{"formula": "Fr2CdSe2", "sg": "Ibam", "case": "point defect Ga_Cd, sublattice concentration 1/6", "xc": "DFT-HSE06", "remark": "doubtful: it includes the strain energy of another functional's geometry", "substitutional energy [eV]": 1.09}